Sb<sub>2</sub>SeTe<sub>2</sub> in R3m, +0.8% biaxial strain in the (0001) plane by PBE+D3(BJ) -> energy relative to the unstrained cell 0.864 meV/atom, mean in-plane stress, positive in tension 0.586 GPa
CSi<sub>5</sub> in I-4m2, +2% uniaxial strain along [001], other dimensions held by Tersoff (force field) (remark: doubtful: it relaxed to a cell whose proportions differ from the given one's by over 8%) -> energy relative to the unstrained cell 4.270 meV/atom, uniaxial stress, positive in tension 4.137 GPa
ordered MoS<sub>0.25</sub>Se<sub>1.75</sub> in P3m1, -3.6% biaxial strain in the (0001) plane by GFN1-xTB (tight binding) (remark: doubtful: it relaxed to a cell whose proportions differ from the given one's by over 8%) -> energy relative to the unstrained cell 26.84 meV/atom, mean in-plane stress, positive in tension -6.352 GPa
O<sub>9</sub>SnSr<sub>3</sub>Ti<sub>2</sub> in Cmmm, +0.8% biaxial strain in the (001) plane by rigid-ion Morse (force field) -> energy relative to the unstrained cell 1.401 meV/atom, mean in-plane stress, positive in tension 2.205 GPa